Simulation summary

Compound	Space group	Case	Functional	Remark	Result
amorphous In-Ga-Zn oxide (In:Ga:Zn = 3:1:2)	-	Ga atom (bonded to 5 O; 2.98 Å from the defect) at interstitial H (charge -1; as a hydroxyl; nearest metals Zn at 2.2 Å, In at 2.4 Å, In at 2.6 Å, In at 2.7 Å and Ga at 3.0 Å)	r2SCAN	such values missed their lab check; a learned potential made the glass; metals trap two of the electrons, and in HSE06 such forms are almost never as stable as charge +1	C_Q (e²qQ/h) of ⁷¹Ga -21.8 MHz; quadrupolar asymmetry 0.39
the reaction CH3CH2CH2CH2* → CH3CH2CH2CH* + H* on Ni/Si-terminated NiSi(111)	-	-	optB88-vdW//rev-vdW-DF2	not checked against measurements	surface reaction energy ΔE, each adsorbate in its own cell 0.14 eV
alpha-gallium sesquioxide	R$\bar{3}$c	Ge substituting for Ga, charge state +1, free-carrier scattering neglected, defect concentration 1 × 10²⁰ cm⁻³	PBEsol (partly with r2SCAN force constants) + T-matrix and Boltzmann transport	the same calculation in r2SCAN missed its lab check on dopants that give free carriers; the defect's scattering is probably a little low	lattice thermal conductivity perpendicular to the c axis at room temperature 14.8 W/m-K; phonon thermal conductivity parallel to the c-axis at room temperature 15.4 W/m-K
the aqueous cleavage of the Si-Si bond of SiH2-SiH2 in the ring SiH2(SiH2)5 (a cluster model of amorphous silicon) by water	-	3 further explicit waters, in pure water, associative path	ωB97M-V/C-PCM//B3LYP-D4	this method missed its lab check	ΔG of the reactant complex vs. separated reactants (25 °C) 28.7 kJ mol⁻¹; relative free energy ΔG of the adduct IM1 at 25 °C (separated reactants taken as zero) 126.6 kJ mol⁻¹; Gibbs free energy of TS2 (Si–Si bond cleavage) relative to the separated reactants at 25 °C 144.6 kJ mol⁻¹; Gibbs free energy of the second intermediate (bond cleaved, new group on the central atom) relative to the separated reactants at 25 °C 123.4 kJ mol⁻¹; Gibbs free energy of the product complex relative to the separated reactants at 25 °C -36.0 kJ mol⁻¹
Si(111), with one H on each top Si atom, after replacing 0.9 H per nm² by Br	-	reaction H(surface) + 1/2 Br2(g) → Br(surface) + 1/2 H2(g), 1.15 nm² cell	HSE06//r2SCAN+rVV10	r2SCAN+rVV10 missed its lab check on metals	integral reaction energy at this coverage, averaged from zero coverage -1.28 eV
dehydrated surface of amorphous SiO$_{2}$ bearing strained, exposed Si centers and 1.4 free OH groups per square nanometer	-	reaction RuO4 → RuO4* (with its Ru=O added across a bond of the surface's Si, which opens), 1.45 nm² supercell	HSE06-D3(BJ)//r2SCAN+rVV10	not checked against measurements; its electronic state is in doubt; one patch of a glass that a learned potential made; the slab has a lower form	reaction energy before product desorption, relative to the separated reactants -0.92 eV
rhombohedral indium(II) selenide	-	Sb substituting for Se, Wyckoff 3a site, 3-fold coordinated by In, mean neighbour distance 2.65 Å	HSE06	may be too deep; not checked against measurements	E(0/-) - E$_{VBM}$ 0.27 eV; E$_{CBM}$ - E(0/-) 0.89 eV
O-site F dopant in low-density a-InGaZnO$_{4}$ (5.53 g/cc)	-	O site originally coordinated by Ga (1.90 Å) and three In (2.25, 2.25 and 2.32 Å)	r2SCAN	a learned potential made the glass; not checked against measurements; one site in one model	O vacancy filling energy relative to ½F$_{2}$ (q = 0 empty, q = +1 filled, E$_{F}$ at the CBM, negative if exothermic) -3.73 eV; O vacancy filling energy relative to ½F$_{2}$ (q = +2 empty, q = +1 filled, E$_{F}$ at the CBM, negative if exothermic) -4.03 eV
amorphous Si$_{3}$N$_{4}$ with surface densities of 4.3 NH$_{2}$ and 4.3 NH per nm²	-	reaction C6H4N3* + H2O → benzotriazole + OH* at a full inhibitor layer of benzotriazole (bound by benzotriazole + NH2* → C6H4N3* + NH3; 3.4 per nm²), 10 Pa gas pressure, 1.16 nm² cell	transition-state theory on r2SCAN+rVV10	this method missed its lab check on layers' densities and losses; its edge-sharing tetrahedra may be unusually reactive; one patch of a glass that a learned potential made; the loss may only thin the layer; the saddle covers only part of the step; the slab has a lower form; the top comes before the co-reactant splits	log10 of the site-normalised net rate (s⁻¹) at 150 °C, parallel reactions not considered -14.1; log10 of the site-normalised net rate (s⁻¹) at 250 °C, parallel reactions not considered -11.5; log10 of the site-normalised net rate (s⁻¹) at 350 °C, parallel reactions not considered -9.6; log10 of the site-normalised net rate (s⁻¹) at 450 °C, parallel reactions not considered -8.3
pre-reaction complex of the gas-phase oxidative addition Co(CH$_{2}$CHCH$_{2}$)(CO)$_{2}$ + Si$_{2}$H$_{6}$ → Co(CH$_{2}$CHCH$_{2}$)(SiH$_{3}$)$_{2}$(CO)$_{2}$	-	total electron spin 0	PBE0-D3(BJ)//ωB97X-D3(BJ)	not checked against measurements	enthalpy change from the free reactants at 298 K -36.2 kJ mol⁻¹
indium monoarsenide (InAs)	F$\bar{4}$3m	stretched along [111], otherwise unconstrained	PBEsol	-	true stress at 15% elongation 10.1 GPa; true stress at 17.5% elongation 10.3 GPa; true stress at 18.8% elongation 10.2 GPa; true stress at 20% elongation 9.88 GPa
sinoite (disilicon dinitride oxide)	-	C substituting for Si	r2SCAN	this charge state isn't settled	Bader charge on C for defect charge state q = +1 1.46 e
adsorbed cobalt cluster of 6 atoms on the clean Ti-terminated TiN(111) surface	-	before reaction with the surface	RPBE	the same calculation in r2SCAN+rVV10 missed its lab check; the slab's magnetism may be an artefact	energy of the heaped or upright form less the flat-lying form 1.53 eV
elementary step P2* → 2P* on the Mo(321) surface	-	-	RPBE//rev-vdW-DF2	no saddle, as the path falls straight to the products	barrier along the proposed path, relative to the adsorbed reactant 0.14 eV
monoclinic ZrO$_{2}$, space group P21/c, doped with zinc (9.38% of cation sites) and containing 4.69% compensating oxygen vacancies	-	zero pressure, one Zr$_{29}$Zn$_{3}$O$_{61}$ SQS	r2SCAN	not checked against measurements	shortest cell edge in the pseudocubic setting 5.164 Å; second-longest pseudocubic lattice parameter 5.172 Å; longest pseudocubic lattice constant 5.325 Å
the reaction NiCp2(g) + 4 SiH3Cl(g) → NiSi2(s) + 2 CpH(g) + 2 SiCl2(g) + 5 H2(g)	-	-	r2SCAN+rVV10//rev-vdW-DF2	this method missed its lab check, putting depositions too far uphill	ΔE$_{rxn}$ (electronic) 1.36 eV; free energy of reaction, ΔG$_{r}$, at 200 °C and a partial pressure of 1 bar for each gas -1.06 eV; free energy of reaction, ΔG$_{r}$, at 300 °C and a partial pressure of 1 bar for each gas -1.54 eV; free energy of reaction, ΔG$_{r}$, at 400 °C and a partial pressure of 1 bar for each gas -2.01 eV
BaPdSn3	I4mm	r2SCAN structure	r2SCAN + spin-orbit coupling	-	ballistic conductance per unit area across the (001) plane 0.295 ×10¹⁵ S/m²; ballistic conductance per unit area across the (100) plane 0.387 ×10¹⁵ S/m²; ballistic conductance per unit area across the (110) plane 0.380 ×10¹⁵ S/m²; ballistic conductance per unit area across the (101) plane 0.383 ×10¹⁵ S/m²; ballistic conductance per unit area across the (111) plane 0.378 ×10¹⁵ S/m²
TiO$_{2}$ (anatase)	-	(100) film at +2% biaxial strain, space group Imma, the ideal anatase cell's axes	PBEsol	the same calculation in r2SCAN+rVV10 missed its lab check; r2SCAN+rVV10 missed a lab check of how strain shifts anatase's soft mode	frequency of the soft mode polarized along a 261 1/cm; wavenumber of the soft transverse optical phonon polarised along b 172 1/cm; wavenumber of the soft transverse optical phonon polarised along c 312 1/cm; soft-mode share of the a-axis lattice permittivity 0.74; relative weight of the soft mode in the phonon part of the permittivity (E ∥ b) 0.93; proportion of the ionic dielectric response along c arising from the soft phonon 0.99
a-In-Zn-O (cation ratio In:Zn = 1:3)	-	Zn atom (bonded to 3 O and 1 H; to 4 O without the defect; 1.65 Å from the defect) at an O vacancy holding two H (charge 0; as two H on metals; the missing O was bonded to 1 In and 3 Zn; nearest metals Zn at 2.1 Å, Zn at 2.1 Å, Zn at 2.3 Å, In at 2.3 Å and Zn at 3.2 Å)	HSE06 on r2SCAN geometries	such values missed their lab check; a learned potential made the glass	⁶⁷Zn quadrupolar coupling constant C_Q 11.6 MHz
perovskite phase of KTaO$_{3}$	-	P4mm phase, (001) film, biaxial strain of -1%, a ≤ b in pseudocubic notation	LDA	not checked against measurements	lattice constant a 3.918 Å; cell length b 3.918 Å; c 3.973 Å; V/f.u. 60.98 Å^3; mean interoctahedral B–X–B bond angle 178.8 degrees
added Cu atom in a-SiO$_{2}$	-	averaged over the lowest-energy site in each cell	HSE06 on r2SCAN geometries	not checked against measurements; a learned potential made the glass	E(2+/+) - E$_{VBM}$ 1.06 eV; E(+/-) - E$_{VBM}$ 5.30 eV
reaction [TeOF$_{4}$(OH)]⁻(aq) ⇌ [TeO$_{2}$F$_{4}$]²⁻(aq) + H⁺(aq)	-	-	r2SCAN-D4/SMD//B3LYP-D4 with 12 explicit outer waters	the same calculation in ωB97M-V/SMD missed its lab check; the method's mean absolute error on like measurements is 2.6 log units	pK_a at 25 °C 4.6
hydroxylated wurtzite ZnO(0001), with 5.6 bridging OH per nm²	-	surface Zn atom (bonded to 4 O; 1.2 Å below the adsorbate-free surface's top heavy atom; one of 3 alike) beside reacted AlMe2Cl (split into C2H6Al (on O) and Cl (on Zn)), coverage 0.92 per nm²	r2SCAN ΔSCF on r2SCAN+rVV10 geometries	its lab check passed, but had no case like this; the slab has an unscreened polarization field; other products may be lower	ΔBE_final(Zn 2p3/2) vs. substrate peak 0.28 eV
Cd	P63/mmc	slip by 1/3[1-100] on (0001)	r2SCAN	not checked against measurements	unstable stacking energy, atoms relaxed only perpendicular to the fault plane 69.7 mJ/m²; fractional slip displacement at the energy maximum, relaxed only along the plane normal 0.68; τ$_{max}$ (relaxed only along the normal) 1.15 GPa; GSFE at full slip (normal relaxation only) 65.0 mJ/m²